Computed values

compound  case  theory  remark  defect density required to reduce the lattice thermal conductivity by 10% at 300 K [per cm³]  defect density required to reduce the lattice thermal conductivity by 50% at 300 K [per cm³]
4H-silicon carbide  Au_C defect, 4H, hexagonal carbon site, +3 charge state, electron-phonon scattering neglected, isotropic average  HSE06 (partly with r²SCAN force constants) + T-matrix and Boltzmann transport  the same calculation in r2SCAN missed its lab check on dopants that give free carriers; the defect's scattering is probably a little low; from a small supercell, whose images affect the defect strongly  1.3e+18  3.2e+19